Computed values

Ho4PS3 [I4/mmm, no. 139] by r2SCAN, with independent particles → extinction coefficient k of the film at 365 nm 0.68, real part of the film's complex refractive index at 365 nm 2.18
GdCdSn [P-62m] by r2SCAN, with independent particles → extinction coefficient k of the film at 365 nm 3.12, real part of the film's complex refractive index at 365 nm 2.43